First-principles data

CdZn3S3Se (R3m, #160) by AM05 => hole mass (harmonic mean over directions) 0.368 m_e
BaSr3SSe3 (Pmmm, #47) by r²SCAN+D3(BJ)-ATM => hole mass (harmonic mean over directions) 0.503 m_e, highest zone-centre vibration of the computed cell 201.3 cm⁻¹, energy of mixing from Ba4SSe3 and Sr4SSe3 in the Pmmm structure 17.24 meV/atom